DFT results

According to r²SCAN-D4//ωB97X-D3(BJ), the gas-phase silylation WH2Cp2 + SiH4 → WH(SiH3)Cp2 + H2 (remark: not checked against measurements) has an enthalpy of reaction at 298 K of -18.3 kJ/mol.

According to RPBE//PBE0-D3(BJ), the gas-phase reaction CH3N(CH3)CH2CH2NCH2 → CH3N(CH2)CH3 + CH2NCH2 (remark: not checked against measurements) has a reaction enthalpy at 298 K of 218.8 kJ/mol.

At the r²SCAN-D4//ωB97X-D3(BJ) level, the metathesis reaction WOCl4 + Al(C2H5)3 → WO(C2H5)Cl3 + Al(C2H5)2Cl in the gas phase (remark: not checked against measurements) shows an enthalpy of reaction at 298 K of -81.0 kJ/mol.

At the rev-vdW-DF2//PBE0-D3(BJ) level, the gas-phase reaction AlH2(acac) → AlH(CH3C(O)CHC(CH2)O) + H2 (acac: acetylacetonate) (remark: the same calculation in ωB97M-V missed its lab check) shows a reaction enthalpy at 298 K of 106.3 kJ/mol.

At the rev-vdW-DF2//PBE0-D3(BJ) level, the gas-phase reaction CoCp(CO)2 → Co(CO)2 + Cp (remark: not checked against measurements) shows a reaction enthalpy at 298 K of 378.2 kJ/mol.

At the r²SCAN-D4//PBE0-D3(BJ) level, the gas-phase reaction La(NEt2)3 + NH3 → La(NH2)(NEt2)2 + HNEt2 (remark: not checked against measurements) shows a reaction enthalpy at 298 K of 6.0 kJ/mol.

At the CCSD(T)//PBE0-D3(BJ) level, the gas-phase reaction ZnH(NMe2) → Zn + HNMe2 (remark: not checked against measurements) shows a reaction enthalpy at 298 K of 7.6 kJ/mol.

According to r²SCAN+rVV10//PBE0-D3(BJ), the gas-phase reaction Al(CH3)F2 → Al(CH3)F + F (remark: not checked against measurements) has a reaction enthalpy at 298 K of 652.2 kJ/mol.

According to PBE0-D3(BJ)//ωB97X-D3(BJ), the gas-phase protolysis MoOCl4 + CH3CH(CH3)OH → MoO(CH3CH(CH3)O)Cl3 + HCl (remark: the same calculation in ωB97M-V missed its lab check on transition metals' reaction enthalpies) has an enthalpy of reaction at 298 K of -38.6 kJ/mol.

At the r²SCAN-D4//PBE0-D3(BJ) level, the gas-phase reaction Si(OMe)3(StBu) → Si(OMe)3(SH) + Me2C=CH2 (remark: not checked against measurements) shows a reaction enthalpy at 298 K of 75.9 kJ/mol.

At the ωB97M-V//PBE0-D3(BJ) level, the gas-phase reaction NiF2 + NH3 → NiF(NH2) + HF (remark: not checked against measurements) shows a reaction enthalpy at 298 K of 36.6 kJ/mol, a reaction Gibbs free energy at 298 K and 1 bar of 35 kJ/mol, a reaction Gibbs free energy at 500 K and 1 bar of 33 kJ/mol and a reaction Gibbs free energy at 700 K and 1 bar of 31 kJ/mol.

According to ωB97M-V//PBE0-D3(BJ), the gas-phase reaction TeHPh → Te + C6H6 (remark: not checked against measurements; spin-orbit coupling is treated only roughly) has a reaction enthalpy at 298 K of 61.2 kJ/mol, a reaction Gibbs free energy at 298 K and 1 bar of 33 kJ/mol, a reaction Gibbs free energy at 500 K and 1 bar of 14 kJ/mol and a reaction Gibbs free energy at 700 K and 1 bar of -5 kJ/mol.

According to ωB97M-V//PBE0-D3(BJ), the gas-phase reaction SnMe3(iPr) → SnHMe3 + propene (remark: not checked against measurements) has a reaction enthalpy at 298 K of 92.2 kJ/mol, a reaction Gibbs free energy at 298 K and 1 bar of 45 kJ/mol, a reaction Gibbs free energy at 500 K and 1 bar of 10 kJ/mol and a reaction Gibbs free energy at 700 K and 1 bar of -24 kJ/mol.

According to RPBE//PBE0-D3(BJ), the gas-phase reaction Al(C2H5)2(EtCp) → AlH(C2H5)(EtCp) + C2H4 (remark: the same calculation in ωB97M-V missed its lab check) has a reaction enthalpy at 298 K of 80.3 kJ/mol.

According to optB88-vdW//PBE0-D3(BJ), the gas-phase reaction cyclo[C(CH3)CH2CH2CHCHCH] → cyclo[C(CH3)CHCH2CHCHCH] + H (remark: not checked against measurements) has a reaction enthalpy at 298 K of 304.9 kJ/mol.

According to CCSD(T)//PBE0-D3(BJ), the gas-phase reaction BF3 + NH3 → BF2(NH2) + HF (remark: not checked against measurements) has a reaction enthalpy at 298 K of 24.2 kJ/mol.

At the rev-vdW-DF2//PBE0-D3(BJ) level, the gas-phase reaction Ta(N(CH3)2)5 → Ta(N(CH3)2)4 + N(CH3)2 (remark: not checked against measurements) shows a reaction enthalpy at 298 K of 288.3 kJ/mol.

At the CCSD(T)//PBE0-D3(BJ) level, the gas-phase reaction RuO4 → RuO2 + O2 (remark: not checked against measurements; the program warned about an electronic state) shows a reaction enthalpy at 298 K of 331.4 kJ/mol.

According to PBE0-D3(BJ), the gas-phase reaction Si2Cl6 → SiCl4 + SiCl2 (remark: not checked against measurements) has a reaction enthalpy at 298 K of 157.2 kJ/mol and an entropy change on reaction at a temperature of 298 K and a pressure of 1 bar of 168 J/(mol K).

At the CCSD(T)//PBE0-D3(BJ) level, the gas-phase reaction TeEt2 + NH3 → TeEt(NH2) + C2H6 (remark: not checked against measurements) shows a reaction enthalpy at 298 K of 21.5 kJ/mol.

According to PBE0-D3(BJ), the gas-phase reaction IrCl3 + NH3 → IrCl2(NH2) + HCl (remark: not checked against measurements) has a reaction enthalpy at 298 K of -4.4 kJ/mol and a reaction entropy at a temperature of 298 K and a pressure of 1 bar of -22 J/(mol K).

At the PW6B95-D3(BJ)//ωB97X-D3(BJ) level, oxygen atom transfer between MoOF4 and CO to give MoF4 and CO2 in the gas phase (remark: the same calculation in ωB97M-V missed its lab check on transition metals' reaction enthalpies) shows an enthalpy of reaction at 298 K of 0.4 kJ/mol.

According to r²SCAN-D4//PBE0-D3(BJ), the gas-phase reaction Ta(NEt2)5 + H2S → Ta(NEt2)4(SH) + HNEt2 (remark: not checked against measurements) has a reaction enthalpy at 298 K of -55.2 kJ/mol.

According to PW6B95-D3(BJ)//ωB97X-D3(BJ), the gas-phase reaction HfCp2Cl2 + C6H5OH → Hf(OC6H5)CpCl2 + CpH (second reactant: a molecular model of a phenolic hydroxyl; surface modeled: an oxidised carbon mask, or a resist) (remark: not checked against measurements) has an enthalpy of reaction at 298 K of 6.1 kJ/mol.

According to CCSD(T)//PBE0-D3(BJ), the gas-phase reaction SiMe2(OMe)2 + NH3 → SiMe2(NH2)(OMe) + MeOH (remark: not checked against measurements) has a reaction enthalpy at 298 K of 52.6 kJ/mol.

According to PW6B95-D3(BJ)//ωB97X-D3(BJ), the gas-phase reaction MoF6 + cyclo[NHSiH2NHSiH2] → Mo(NHSiH2NHSiH2F)F5 (second reactant: a molecular model of a silazane ring of two Si; surface modeled: silicon nitride) (remark: not checked against measurements; a structure keeps a stray imaginary mode) has an enthalpy of reaction at 298 K of -159.6 kJ/mol.

At the PW6B95-D3(BJ)//ωB97X-D3(BJ) level, the gas-phase protolysis Zn(CH3)2 + HCOOH → Zn(HCOO)(CH3) + CH4 shows an enthalpy of reaction at 298 K of -126.4 kJ/mol.

At the r²SCAN+rVV10//PBE0-D3(BJ) level, the gas-phase reaction Al(CH3CH(CH2)CH3)Br2 → Al(CH3CH(CH2)CH3)Br + Br (remark: not checked against measurements) shows a reaction enthalpy at 298 K of 418.9 kJ/mol.

At the ωB97M(2)//PBE0-D3(BJ) level, the gas-phase reaction Ca(OiPr)2 → CaH(OiPr) + Me2CO (remark: not checked against measurements) shows a reaction enthalpy at 298 K of 211.1 kJ/mol.

At the CCSD(T)//PBE0-D3(BJ) level, the gas-phase reaction SiH2Me2 + HF → SiHMe2F + H2 shows a reaction enthalpy at 298 K of -133.5 kJ/mol.

According to PBE0-D3(BJ), the gas-phase reaction TaH3Cp2 → TaH2Cp2 + H (remark: not checked against measurements) has a reaction enthalpy at 298 K of 258.9 kJ/mol and an entropy change on reaction at a temperature of 298 K and a pressure of 1 bar of 122 J/(mol K).

At the CCSD(T)//PBE0-D3(BJ) level, the gas-phase reaction PH2(NMe2) → PH3 + MeN=CH2 (remark: not checked against measurements) shows a reaction enthalpy at 298 K of 73.7 kJ/mol.